Calculated properties

1. MgZr5In6 (C2/m): r2SCAN shear modulus 52.6 GPa, modulus of elasticity 133 GPa, negative ratio of transverse to axial strain 0.26, theoretical density 7.41 g/cc, bulk modulus B 92.7 GPa, A^U 0.43